| Formula | Case | Method | Calculated gap between the filled and empty levels at Γ (in a periodic sheet of 84 atoms) [eV] |
|---|---|---|---|
| pristine freestanding hexagonal SiO2 bilayer with one NH3 molecule on it | at the saddle point for passage through the sheet | HSE06-D3(BJ) on r²SCAN+rVV10 geometries | 6.13 |